DFT results

A (001) film of Au<sub>4</sub>Ag<sub>3</sub>In<sub>2</sub> (thickness ≈ 8 Å, indices referred to the ordered cell, Sn substituted for the outermost Ag) was studied in DFT (PBEsol), where its WF equals 4.63 eV. A (001) film of HfTaSi (thickness ≈ 7 Å, indices referred to the ordered cell, Nb substituted for the outermost Hf) was studied in TM, where its WF equals 3.80 eV. The (100) face of MnFe<sub>3</sub> in I4/mmm (d<sub>slab</sub> = 5.1 Å) was studied in HSE06 hybrid DFT (remark: doubtful), where its WF equals 4.21 eV. The (100) face of Cu<sub>2</sub>GeSSe<sub>2</sub> in Imm2 (d<sub>slab</sub> = 11.7 Å) was studied in DFT (PBEsol), where its WF equals 5.18 eV. Within r2SCAN meta-GGA, the (110) face of inverse Heusler Fe<sub>2</sub>CoGe (d<sub>slab</sub> = 4.0 Å) is found to have a WF of 4.63 eV. A (110) film of NbRhAl<sub>2</sub> (thickness ≈ 8 Å, indices referred to the ordered cell, Ru substituted for the outermost Al) was studied in r2SCAN meta-GGA, where its WF equals 4.75 eV. Within MS-B86bl, the (101) face of Mg<sub>4</sub>AlSn in P4/mmm (d<sub>slab</sub> = 7.7 Å) is found to have a WF of 3.36 eV. The (101) surface of Nb5Ga3 in I4/mcm (6.8 Å film) was studied in BEEF-vdW, where its WF equals 4.05 eV.